Calculated properties

Ag2Au6Ga (space group Immm) | r²SCAN | gallium 4p occupation number per atom: 2.4 | mean energy of the filled gallium 4p states measured from the Fermi level: -4.43 eV